Calculated properties

Crystal & Symmetry & Method & Theoretical minimum vertical band gap [eV] \\
\hline
CsK3S2 & P-4m2 & GGA-PBEsol & 2.187 \\